Formula; Symmetry; Method; Remark; Formation energy [eV atom⁻¹]
AgCu6Ir; P4/mmm, No. 123; PET-MAD-S 1.6 (machine-learned potential); -; 0.1
BeCu2GeSe2Te2; C2, No. 5; PET-OMat-S (machine-learned potential); -; -0.3
CGe3Si2; I-4m2, No. 119; LDA; doubtful: it includes the strain energy of another functional's geometry; 0.4
HfMgPt2Sr; I-4m2, No. 119; r2SCAN+SOC; -; -0.9
Ca2Al7GaO14; P1; r2SCAN+D3(BJ)-ATM; doubtful: it includes the strain energy of another functional's geometry; -3.2
BiIn2ScTe6; Cm, No. 8; optB88-vdW; doubtful: it includes the strain energy of another functional's geometry; -0.5
Hf2Rh9Ti; P-3m1, No. 164; PET-OMAD-S (machine-learned potential); -; -0.7
AlV; P2_1/m, No. 11; LDA; doubtful: it includes the strain energy of another functional's geometry; -0.2